DFT results

Formula & System & Functional & Remark & Result \\
\hline
amorphous oxide with a metal composition of In:Ga:Zn = 3:1:1 & In atom (neighbours O at 2.07, 2.07, 2.11, 2.19 and 2.22 Å; nearest metal Zn at 3.06 Å; 2.64 Å from the defect) at interstitial H (charge +1; as a hydroxyl; nearest metals In at 2.6 Å, Ga at 2.7 Å, In at 2.7 Å, In at 2.8 Å and In at 2.8 Å) & r2SCAN ΔSCF & not checked against measurements; a learned potential made the glass; without the cell's charged background, about 0.2 eV higher per unit of positive charge & indium 3d core-level binding energy minus its mean value in the film without defects 0.11 eV \\
the aqueous cleavage of the Si-Br bond of Si(SiH3)3-Br (a cluster model of silicon after a halogen's etch) by water & 1 further explicit water, in pure water, associative path & r2SCAN-D4/SMD//B3LYP-D4 & this method missed its lab check; the change with temperature is unreliable; rough, as its top isn't a saddle & log10 of the per-bond transition state theory rate in s⁻¹ at 80 °C in pure H2O 2.2; log10 of the per-bond transition state theory rate in s⁻¹ at 160 °C in pure H2O 2.9 \\
alpha-Al2O3 & complex formed by a calcium-for-aluminum substitution and a carbon-for-aluminum substitution (CaAl–CAl), energetically preferred configuration in each charge state & hybrid DFT (HSE06) & not checked against measurements & P_min (q = -2, E_F at VBM), lowest principal value of the elastic dipole tensor P_ij (P > 0 for expansion) 9.1 eV; elastic dipole tensor, middle principal component, q = -2, E_F at VBM, positive if the defect expands the lattice 29.1 eV; P_max(q = -2, E_F = E_VBM), largest eigenvalue of the elastic dipole tensor (positive = expansion) 46.5 eV \\
alpha-cristobalite SiO2 (101) surface carrying 4.9 × 10¹⁴ single silanols/cm² & band of the O-H stretch of OH bonded to Si (2 modes per cell) at the reacting site after the step O-HfBr3* + H2O → O-HfBr2(OH)* + HBr (earlier: HfBr4 binds at O-H and loses Br as HBr), in-plane cell area of 1.6 nm² & rev-vdW-DF2 & such values missed their lab check in r2SCAN+rVV10; the product may have lower forms & intensity-weighted centroid of the harmonic frequencies 3652 cm⁻¹ \\
gas-phase reaction CoCp(CO)2 + Si(OH)(OSiH3)3 → Co(OH)(CO)2 + Si(OSiH3)3(cyclo[CHCHCHCHCH]) & second reactant: a molecular model of a lone silanol; surface modeled: silica & transition-state theory with Eckart tunneling on ωB97M-V//ωB97X-D3(BJ) & not checked against measurements; another of the model's groups binds in the highest saddle, which may lie too low; needs a change of spin, so may be far slower; another path, which needs no crossing of spins, may set the rate & log10(k_∞/cm³ molecule⁻¹ s⁻¹) at 100 °C on the triplet surface -38.4; log10(k_∞/cm³ molecule⁻¹ s⁻¹) at 200 °C on the triplet surface -32.9; log10(k_∞/cm³ molecule⁻¹ s⁻¹) at 300 °C on the triplet surface -30.0; log10(k_∞/cm³ molecule⁻¹ s⁻¹) at 400 °C on the triplet surface -27.9 \\
interstitial H near the interface of HfO2/SiO2 on Si(110) & 1.2 Å into the Si from interface 1, the upper (110) face of Si against SiO2, bonded to 1 O at charge +1, bonded to 1 Si at charge -1 & TASK & one site in one model; its depth differs with its charge; the same calculation in HSE06 missed its lab check & ε(+1/-1) − E_VBM, Si 0.73 eV \\
amorphous oxide with a metal composition of In:Ga:Zn = 1:3:6 & Zn atom (neighbours O at 1.88, 1.97 and 2.10 Å; H at 1.64 Å; nearest metal Zn at 2.64 Å; 1.61 Å from the defect) at an O vacancy holding one H (charge +1; as H on metal; the missing O was bonded to 1 Ga and 3 Zn; nearest metals Zn at 1.6 Å, Ga at 2.3 Å, Zn at 2.5 Å, Ga at 3.0 Å and Zn at 3.2 Å) & DFT (r2SCAN) & not checked against measurements; a learned potential made the glass; without the cell's charged background, about 0.2 eV higher per unit of positive charge; with the core hole its sign may differ & Zn 1s binding energy shift without final-state effects, relative to the Zn average in the defect-free film 0.67 eV; initial-state Zn 1s core-level binding energy shift relative to the same atom in the defect-free structure 0.63 eV \\
CH2CH(CH2)NC(CH2)NC(CH2)CH2 on the Ni/Si-terminated NiSi(010) surface (b < a < c setting) & - & optB88-vdW//rev-vdW-DF2 & the same calculation in rev-vdW-DF2 missed its lab check & formation energy w.r.t. CH4(g) + NH3(g) + H2(g) 6.16 eV \\
initially bare Cu2O(111), after adsorbing 7.3 HBr per nm² & 1.24 nm² cell & r2SCAN+rVV10 & a rebuilt layer, which a real surface needn't reach & number of severed backbonds in the slab cell 28 \\
hydroxylated monoclinic HfO2(-111), with 2.3 terminal OH and 2.3 bridging OH per nm² & reaction O-Hf(NEtMe)3* + O → O-HfO(NEtMe)2* + NEtMe (ligand's substitution by a radical; following O-H* + Hf(NEtMe)4 → O-Hf(NEtMe)3* + HNEtMe; the grafted Hf is bonded to two O of the surface), 1.31 nm² cell & HSE06-D3(BJ)//r2SCAN+rVV10 & not checked against measurements & energy change on going from the separated reactants to the separated products -2.26 eV; reaction energy at the most stable site found, from separated reactants to separated products -2.34 eV \\
all-amorphous SiO2-on-InGaZnO4 stack & In atom (bonded to 3 O at 2.00 to 2.27 Å and 1 N at 2.09 Å; bonded to the added N; 0.1 Å into the amorphous SiO2 from the interface) at an O vacancy with added N (charge -1; 1.3 Å into the amorphous InGaZnO4 from the interface) in a stack & PBEsol ΔSCF on HSE06 geometries & atoms' shifts narrowly missed their lab check; one small model of the interface; includes this model's interface dipole & In 3d core-electron binding energy shift (ΔCEBE), zeroed at the interior average of the amorphous InGaZnO4 film without the defect -0.39 eV; initial-state contribution to the In 3d core-level shift relative to the mean line position inside defect-free amorphous InGaZnO4 -0.51 eV; final-state contribution to the In 3d core-level shift relative to the mean line inside defect-free amorphous InGaZnO4 0.12 eV \\
otherwise hydrogen-terminated Ge(110) surface & loss peak (mostly the Ge-H stretch of GeH bonded to three Ge) in the infrared difference spectrum (after less before, reacting groups only, field normal to the surface, 20 cm-1 line width) of the step SiH3CH3(g) → SiH2CH3* + H* (at two bonded surface atoms (bare Ge and bare Ge)), in-plane cell area of 1.4 nm² & r2SCAN+rVV10 & not checked against measurements; the product may have lower forms & decrease in IR intensity per cell (single-line equivalent, matched by peak height) 13 km/mol \\
amorphous Ga-Zn oxide (Ga:Zn = 1:2) & O atom (bonded to 4 Zn; 3.06 Å from the defect) at interstitial H (charge +1; as a hydroxyl; nearest metals Ga at 2.4 Å, Zn at 2.5 Å, Zn at 2.5 Å, Zn at 2.7 Å and Zn at 2.7 Å) & LAK on r2SCAN geometries & such values missed their lab check; a learned potential made the glass; includes a lasting rearrangement of the glass & ¹⁷O quadrupole coupling C_Q (eQV_zz/h) -1.52 MHz \\
amorphous In-Zn mixed oxide with a molar In-to-Zn ratio of 1:5 & In atom (bonded to 4 O; 3.48 Å from the defect) at an O vacancy (charge 0; the missing O was bonded to 2 In and 2 Zn; nearest metals In at 1.5 Å, Zn at 2.0 Å, In at 2.5 Å, Zn at 2.5 Å and Zn at 3.3 Å) & LAK on r2SCAN geometries & such values missed their lab check, which had only other elements; a learned potential made the glass; includes a lasting rearrangement of the glass & quadrupole coupling constant C_Q of ¹¹⁵In -111 MHz \\
amorphous oxide with a metal composition of In:Ga:Zn = 2:1:3 & O atom (bonded to 1 In, 1 Ga and 1 Zn at 1.85 to 2.05 Å), pristine structure from quench run 5 & LAK on r2SCAN geometries & such values missed their lab check; a learned potential made the glass & ¹⁷O quadrupole coupling C_Q (eQV_zz/h) 4.51 MHz \\
unmodified copper (100) & ordered monolayer of the thiol C11H22S (R-SH → RS* + ½ H2, R = undec-10-enyl), 4.51 × 10¹⁴ molecules/cm², 2 per cell & rev-vdW-DF2 & not checked against measurements & φ (uncoated substrate) 4.81 eV \\
wurtzite AlN with Ca on 8.33% of the cation sites and Hf on 8.33% of the cation sites & (0001) film at -1% biaxial strain, one quasi-random Al40Ca4Hf4N48 cell, uniform polarization reversal through the layered hexagonal structure & r2SCAN+rVV10 & - & average anion displacement relative to the cations 1.191 Å; effective charge of an anion over its travel -2.97 e \\
O vacancy near the HfO2/SiO2/Si0.75Ge0.25(001) interface (Si0.75Ge0.25 strained to Si) & 0.3 Å into the Si0.75Ge0.25 from interface 1, the upper (001) face of Si0.75Ge0.25 against SiO2, total charge 0, reaction: Si-Si + H2S → Si-SH + H-Si & HISS + transition-state theory with a kT/h prefactor & one path at one site in one model; an end point may not be fully relaxed; more than one step, with one saddle converged; not checked against measurements & log10 of the zero-point-energy-corrected forward reaction frequency in Hz (s⁻¹) at 125 °C -12.9; log10 of the zero-point-energy-corrected forward reaction frequency in Hz (s⁻¹) at 400 °C -2.1 \\
(110)-oriented Si slab with one Si-H bond per top atom, to which 3.2 HCl per nm² is then added & recoil ejection of SiHCl2 from the surface, SiHCl2 with 1 Si-Si bond to the surface given 5.125 eV of translational energy straight out along the normal, its Si starting 1.43 Å under the highest atom, single run in a 1.25 nm² cell at 0 K & r2SCAN molecular dynamics & - & magnetisation integrated within the SiHCl2 group's atomic spheres at t = 18.39 fs 0.00 Bohr magnetons; magnetisation integrated within the SiHCl2 group's atomic spheres at t = 35.99 fs 0.00 Bohr magnetons; magnetisation integrated within the SiHCl2 group's atomic spheres at t = 55.79 fs 0.00 Bohr magnetons; magnetisation integrated within the SiHCl2 group's atomic spheres at t = 82.19 fs 0.00 Bohr magnetons; magnetisation integrated within the SiHCl2 group's atomic spheres at t = 117.39 fs 0.00 Bohr magnetons \\
CH3CCHCCH2* dissociation into CH3CCHCCH* + H* on ScSi(010) (Sc/Si termination, c < a < b setting) & - & harmonic transition-state theory on optB88-vdW//rev-vdW-DF2 & the same calculation in rev-vdW-DF2 missed its lab check on barriers & log10 of the forward rate constant in s⁻¹ at 200 °C 5.4; log10 of the forward rate constant in s⁻¹ at 300 °C 6.9; log10 of the forward rate constant in s⁻¹ at 400 °C 7.9; log₁₀(k_−1/s⁻¹), reverse step, per site with θ = 1 for each reacting adsorbate, T = 300 °C 5.8 \\
amorphous Ga-Zn mixed oxide with a molar Ga-to-Zn ratio of 1:1 & O atom (bonded to 1 Ga and 2 Zn at 1.81 to 2.00 Å), pristine structure from quench run 6 & LAK on r2SCAN geometries & such values missed their lab check; a learned potential made the glass & ¹⁷O quadrupole coupling C_Q (eQV_zz/h) -2.40 MHz \\
chlorine interstitial (Cl_i) in a-InGaZnO4 quenched at a rate of 270 K/ps & charge -1, as a chloride ion, with Cl bonded to In at 2.53 Å, In at 2.71 Å & DFT (r2SCAN) & a learned potential made the glass & harmonic wavenumber of the highest localised defect vibration (host immobilised) 231 cm⁻¹; net atomic charge of that Cl from Bader analysis -0.66 e \\
amorphous oxide with a metal composition of In:Ga:Zn = 1:3:2 & Ga atom (neighbours O at 1.86, 1.89 and 1.94 Å; H at 1.57 Å; nearest metal Ga at 2.78 Å; 1.57 Å from the defect) at an O vacancy holding one H (charge +1; as H on metal; the missing O was bonded to 2 Ga and 1 Zn; nearest metals Ga at 1.8 Å, Zn at 2.0 Å, Ga at 2.8 Å, Zn at 3.3 Å and Ga at 3.5 Å) & r2SCAN ΔSCF & not checked against measurements; a learned potential made the glass; includes a lasting rearrangement of the glass; without the cell's charged background, about 0.2 eV higher per unit of positive charge & gallium 2p core-level binding energy minus its mean value in the film without defects 0.26 eV \\
CH3CH2OH* → CH3CHOH* + H* on Rh(111) at an hfac precoverage of 1.3 nm⁻² & 1.57 nm² cell, hfac: hexafluoroacetylacetonate & RPBE//rev-vdW-DF2 & - & activation barrier relative to the adsorbed reactant 0.82 eV; reverse activation energy relative to the separately adsorbed products 0.62 eV \\